DFT results

Formula & System & Method & Remark & Result \\
\hline
Zn2SnBr6 & sheet & GGA-PBE & - & calculated E$_g$^dir 2.864 eV \\
HfTiS$_6$ & two-dimensional crystal & GGA-PBE & doubtful & IP 5.74 eV \\